Computed values

MoCoB (Pnma), r2SCAN structure, axes b < a < c by r2SCAN+SOC + Boltzmann transport with a constant mean free path (remark: the same calculation in r2SCAN missed its lab check) → apparent charge-carrier density from the modulus of the mean Hall constant at 295 K 1.34 ×10²² cm⁻³, μ_H(295 K) per nm of mean free path 1.30 cm2/V·s
In4PbBi3 (I4/mcm), DFT-r2SCAN optimised crystal structure by r2SCAN+SOC + Boltzmann transport with a constant mean free path (remark: the same calculation in r2SCAN missed its lab check; without dispersion, so weakly bound layers or chains may lie too far apart; so anisotropic that a polycrystal's value can lie far from the mean) → apparent charge-carrier density from the modulus of the mean Hall constant at 295 K 4.62 ×10²² cm⁻³, μ_H(295 K) per nm of mean free path 0.374 cm2/V·s
HfRhGe (Pnma), r2SCAN structure, axes b < a < c by r2SCAN+SOC + Boltzmann transport with a constant mean free path (remark: the same calculation in r2SCAN missed its lab check) → apparent charge-carrier density from the modulus of the mean Hall constant at 295 K 7.63 ×10²² cm⁻³, μ_H(295 K) per nm of mean free path 0.474 cm2/V·s
L12 ZrRh3 (Pm-3m), DFT-r2SCAN optimised crystal structure by PBEsol + Boltzmann transport with a constant mean free path (remark: the same calculation in r2SCAN missed its lab check) → apparent charge-carrier density from the modulus of the mean Hall constant at 295 K 4.84 ×10²² cm⁻³, μ_H(295 K) per nm of mean free path 1.79 cm2/V·s
L21 Cu2TiIn, DFT-r2SCAN optimised crystal structure by HSE06 + Boltzmann transport with a constant mean free path (remark: the same calculation in r2SCAN missed its lab check) → apparent charge-carrier density from the modulus of the mean Hall constant at 295 K 2.92 ×10²² cm⁻³, μ_H(295 K) per nm of mean free path 1.72 cm2/V·s
Ni2TaAl (Fm-3m), r2SCAN structure by PBEsol + Boltzmann transport with a constant mean free path (remark: the same calculation in r2SCAN missed its lab check; the lattice has imaginary phonons at 295 K in one or more functionals) → apparent charge-carrier density from the modulus of the mean Hall constant at 295 K 2.25 ×10²² cm⁻³, μ_H(295 K) per nm of mean free path 2.31 cm2/V·s
SrPtSb (P-6m2), DFT-r2SCAN optimised crystal structure by LAK + Boltzmann transport with a constant mean free path (remark: the same calculation in r2SCAN missed its lab check; without dispersion, so weakly bound layers or chains may lie too far apart; so anisotropic that a polycrystal's value can lie far from the mean) → apparent charge-carrier density from the modulus of the mean Hall constant at 295 K 1.66 ×10²² cm⁻³, μ_H(295 K) per nm of mean free path 2.29 cm2/V·s
CaNi12B6 (R-3m), r2SCAN structure by LAK + Boltzmann transport with a constant mean free path (remark: the same calculation in r2SCAN missed its lab check) → apparent charge-carrier density from the modulus of the mean Hall constant at 295 K 11.3 ×10²² cm⁻³, μ_H(295 K) per nm of mean free path 0.390 cm2/V·s